Computed values

Formula; Symmetry; System; Theory; Remark; Result
CoV2; No. 225; -; PBEsol; without LO-TO splitting; highest phonon wavenumber at q = 0 (without LO–TO splitting) 250 cm^-1
tripotassium antimonide (K3Sb); No. 194; at 4.5 GPa; r2SCAN; without LO-TO splitting; highest phonon wavenumber at q = 0 (without LO–TO splitting) 179 cm^-1
SnSSe; -; 2D sheet; PBEsol; -; enthalpy of formation -0.4 eV atom⁻¹
MnFeNi2; No. 47; -1% biaxial strain in the (100) plane; PBE; -; "density of electronic states g(E) within roughly 0.2 eV on either side of the Fermi level 0.894 states/eV per atom; spin polarization near E_F -46.79 %; maximum site-projected spin moment 3.294 μB; strain energy 2.247 meV per atom; average in-plane normal stress (+ tensile, − compressive) -2.962 GPa"
Ti4SiPd; No. 187; on the lattice of Ru4SiPd; PBEsol; -; density of electronic states g(E) within roughly 0.2 eV on either side of the Fermi level 0.799 states/eV per atom
Eu5Ni2B6; R-3m; -; PBE+U; -; maximum site-projected spin moment 6.910 μB
Ge2BiSb3Te8; No. 6; -; PBE0@PBE; doubtful: the step to a band edge, which was taken from another method's bands, may not hold here; calculated E_g 1.0 eV
Li4AsH; No. 88; -2.25% uniaxial strain along [001], other dimensions held; PBEsol; -; calculated minimum direct energy gap 1.360 eV